Computed values

We ran r2SCAN meta-GGA on a regular As-As bond near the Al$_2$O$_3$/As-terminated In$_{0.5}$Ga$_{0.5}$As(001) interface (1.2 Å into the In0.5Ga0.5As from interface 1, the upper As-terminated (001) face of In0.5Ga0.5As against Al2O3, total charge 0, reaction: among the atoms of As-As + HCl, a step that breaks As-As and As-H and forms As-As and As-H) (remark: one path at one site in one model; a more direct path may be much lower; not checked against measurements) and found that its energy of the transition state relative to the neutral site alone and HCl in the gas is 0.80 eV.